Computed values

Task: estimate the HSE06-D3(BJ)//r2SCAN+rVV10 result for bis(2,4-dimethylpentadienyl)ruthenium adsorbed on a full inhibitor layer of (dimethylamino)trimethylsilane (bound by SiMe3(NMe2) + H* → SiC3H9* + C2H7N; 2.8 per nm²) on amorphous SiO<sub>2</sub> with 4.1 OH per 100 Å² of surface (lateral cell area: 1.45 nm²) (remark: not checked against measurements; one patch of a glass that a learned potential made; the slab has a lower form).
Answer: energy of molecular adsorption, with negative values meaning bound -0.65 eV